Task: estimate the HSE06 result for Hf₂TiN₂ (C2/m).
Answer: calculated band gap 0.00 eV

Q: What does PBEsol give for Pd₅Mg (Cmmm)?
A: The calculated band gap is 0.00 eV.

Task: estimate the SCAN result for B₆N₅As (Pmm2).
Answer: calculated band gap 0.00 eV

Q: What does AM05 give for CdZn₄SeTe₄ (R3m)?
A: The calculated band gap is 0.36 eV.